{"formula": "a C vacancy near the interface of SiO2 on the polar faces of 4H-SiC (model 3)", "case": "0.7 Å into the 4H-SiC from interface 2, the C face, (000-1), of 4H-SiC against SiO2, at a site bonded to 4 Si", "xc": "r2SCAN meta-GGA", "remark": "one site in one model; one charge is only metastable; the defect moves or rebonds away from this site; includes a wider rearrangement of the stack; the same calculation in HSE06 missed its lab check", "E(+1/0) − EV in terms of the 4H-SiC valence band edge [eV]": -1.20, "E(0/-1) − EV in terms of the 4H-SiC valence band edge [eV]": 4.95, "E(0/-2) − EV in terms of the 4H-SiC valence band edge [eV]": 3.79}